compound & symmetry & system & method & remark & result \\
\hline
trigonal MgRh$_2$Sn$_2$Y & P$\bar{3}$m1 & lattice fixed to that of MgYRh$_2$Ge$_2$ & r2SCAN meta-GGA & - & mean distance to the nearest neighbour 2.641 Å; mean distance from the Sn site to its 4 nearest neighbours 2.587 Å \\
CaWMnP2 & I-4m2 & -2% uniaxial strain along [100] & MVS & - & density of states within about 0.2 eV of the Fermi level 0.489 states/eV per atom; spin polarisation near the Fermi level -14.05 %; largest spin moment on one atom 3.156 μB \\
hexagonal AlGaO$_7$Zn$_4$ & P6$_3$/mmc & - & MACE-MPA-0+D3(BJ) (machine-learned potential) & without LO-TO splitting & highest zone-center phonon 667 cm⁻¹ \\
monoclinic AsClTe & C2/m & - & PET-OMat-S+D3(BJ) (machine-learned potential) & - & lowest optical phonon at the zone centre (negative if imaginary) 50.75 cm⁻¹ \\
VRuFeIn & F-43m & - & HSE12s & without LO-TO splitting & highest zone-center phonon 264 cm⁻¹ \\
trigonal CeMgP$_2$Pd$_2$ & P$\bar{3}$m1 & - & PET-OMat-S (machine-learned potential) & without LO-TO splitting & highest zone-center phonon 283 cm⁻¹ \\
orthorhombic Ag$_8$Ti$_5$V & Cmmm & +2.4% (001) biaxial strain & BEEF-vdW & not the ground state & magnetic moment 0.2 μB per atom \\
orthorhombic HfNi$_2$Si$_2$Ti & Amm2 & - & SevenNet-l3i5 (machine-learned potential) & doubtful: it relaxed to a cell whose proportions differ from the given one's by over 8% & volume 14 Å³ per atom \\